{"formula": "HfZrO4", "sg": "Pc, #7", "case": "complex of a silicon-for-hafnium substitution and a strontium-for-hafnium substitution, polar orthorhombic phase, Hf and Zr in alternate (001) planes, charge -1, spin 1/2, about C1 symmetry, nucleus: Zr with 7 O at 2.05 to 2.27 Å, 2.27 Å from the atom with the most spin", "xc": "r²SCAN on HSE06 geometries", "remark": "this charge is never the stable one", "⁹¹Zr quadrupole coupling constant C_Q [MHz]": -43.7, "spin-up minus spin-down electron count in the atom's Voronoi cell [electrons]": -0.011}
{"formula": "AlN", "case": "complex of an oxygen-for-nitrogen substitution and a zirconium-for-aluminum substitution, charge 0, spin 1, about Cs symmetry, nucleus: Zr with 4 N at 2.10 to 2.69 Å and 1 O at 2.21 Å, part of the defect and with the most spin", "xc": "PBEsol on HSE06 geometries", "remark": "not checked against measurements; the ground state is unsure", "⁹¹Zr quadrupole coupling constant C_Q [MHz]": -11.7}
{"formula": "monoclinic ZrO2", "sg": "P21/c", "case": "Ge on Zr's site next to Ge on Zr's site, charge +1, spin 1/2, about Ci symmetry, nucleus: Zr with 7 O at 2.03 to 2.44 Å, 3.92 Å from the atom with the most spin, mean of 2 alike", "xc": "r²SCAN on HSE06 geometries", "⁹¹Zr quadrupole coupling constant C_Q [MHz]": -38.5, "spin-up minus spin-down electron count in the atom's Voronoi cell [electrons]": 0.000}
{"formula": "zircon-type ZrSiO4", "case": "complex of a nitrogen-for-oxygen substitution and a phosphorus-for-silicon substitution, charge +1, spin 1/2, about Cs symmetry, nucleus: Zr with 7 O at 2.09 to 2.30 Å and 1 N at 2.26 Å, 2.26 Å from the atom with the most spin", "xc": "r²SCAN on HSE06 geometries", "⁹¹Zr quadrupole coupling constant C_Q [MHz]": -18.9, "spin-up minus spin-down electron count in the atom's Voronoi cell [electrons]": -0.008}
{"formula": "sapphire (Al2O3)", "case": "complex of a calcium-for-aluminum substitution and a zirconium-for-aluminum substitution, charge -1, spin 1/2, about C3 symmetry, nucleus: Zr with 6 O at 2.07 to 2.14 Å, part of the defect and with the most spin", "xc": "PBEsol on HSE06 geometries", "remark": "not checked against measurements", "⁹¹Zr quadrupole coupling constant C_Q [MHz]": 12.6}
{"formula": "low quartz (SiO2)", "case": "complex of a zirconium-for-silicon substitution and a zirconium-for-silicon substitution, charge -1, spin 1/2, about C1 symmetry, nucleus: Zr with 4 O at 1.97 to 1.99 Å, part of the defect and with the most spin", "xc": "HSE06", "remark": "not checked against measurements; a lower, rearranged state exists", "⁹¹Zr quadrupole coupling constant C_Q [MHz]": 56.4, "asymmetry parameter of the electric-field-gradient (EFG) tensor": 0.79}